Simulation summary

Task: estimate the r2SCAN+rVV10 result for a (1 0 1) slab of tetragonal LaScSb (I4/mmm) (a half layer of Sc termination above La).
Answer: outer atoms move out from slab middle (Sc) -0.12 Å

Task: estimate the DFT-r2SCAN result for a random alloy of Lu1.5Bi0.5Ru2O7 (Fd-3m).
Answer: mean nearest neighbour distances (Lu–O) 2.36 Å and mean nearest neighbour distances (Bi–O) 2.45 Å

Q: What does r2SCAN with HSE06 band edges give for F incorporated on the S sublattice in tetragonal Ag2BeSnS4 (I-4)?
A: The transition level above valence band (+1/0) is 0.98 eV, the transition level below conduction band (+1/0) is 1.10 eV, the transition level above valence band (0/-1) is 1.04 eV and the transition level below conduction band (0/-1) is 1.04 eV.

Q: What does DFT-r2SCAN give for a dilute Cu solute in TiNbN2 (P4/mmm) (remark: it replaces Nb; with a chemical potential of -1.65 eV for the replaced atom)?
A: The heat of solution from its element is 0.78 eV.